Simulation summary

[WC] monoclinic indium orthovanadate (space group C2/m, monoclinic) (remark: doubtful: it includes the strain energy of another functional's geometry): E_form = -2.1 eV atom⁻¹
[DFT-r2SCAN] La8Al2Ge (space group C2/m, monoclinic): E_form = -0.3 eV atom⁻¹
[DFT-PBEsol] FeSnPb (space group Ima2, orthorhombic): E_form = 0.1 eV atom⁻¹
[DFT-HSE06] Ge5Se6 (space group C2/m, monoclinic) (remark: doubtful: it includes the strain energy of another functional's geometry): E_form = -0.1 eV atom⁻¹